Calculated properties

## gaseous Nb(NEt2)2, name: bis(diethylamido)niobium
ωB97M-V//ωB97X-D3(BJ) results
niobium 4d content of the orbital vacated by vertical electron removal: 86 %
nitrogen 2p content of the orbital vacated by vertical electron removal: 7 %
weight of the vertical-ionisation hole orbital outside the span of the occupied free-atom shells: 4 %
root-mean-square (RMS) radius of the orbital from which the electron is removed in vertical ionization: 1.5 Å

## gaseous NbI, name: niobium monoiodide
ωB97M-V//ωB97X-D3(BJ) results
niobium 4d content of the orbital vacated by vertical electron removal: 79 %
iodine 5p content of the orbital vacated by vertical electron removal: 17 %
weight of the vertical-ionisation hole orbital outside the span of the occupied free-atom shells: 4 %
root-mean-square (RMS) radius of the orbital from which the electron is removed in vertical ionization: 1.6 Å